We ran the learned potential PET-OMATPES, at its own relaxed structure and not DFT's on Gd2LuRhS6 (P2_1/c) and found that its volume V from ML-potential-only geometry optimization is 20.79 Å^3/atom, its formation energy from geometry optimization with a machine learning interatomic potential alone is -1.862 eV atom⁻¹ and its ΔE_hull from MLFF-only structural relaxation is 64 meV atom⁻¹.

We ran r2SCAN+rVV10 on Cs4Cu3(SeO3)4 (P-1) (remark: the magnetic order is undecided) and found that its magnetization M is 0.0 μB/atom.

We ran PBE on Er4Mg3In (Im-3m) (no spin) and found that its bulk modulus B is 49 GPa.

When LaPtTe (Pnma) is calculated with r2SCAN+rVV10, the heat of formation is -1.2 eV atom⁻¹.